Simulation summary

With PBEsol, we obtain for GaAl₂As₃ (space group Imm2, no. 44) (pressurized to 2 GPa) a theoretical min. direct gap of 1.537 eV.
Calculations on AgInSSe (space group I2₁2₁2₁, no. 24) with GW (G0W0 from r2SCAN) yield a theoretical min. direct gap of 1.052 eV.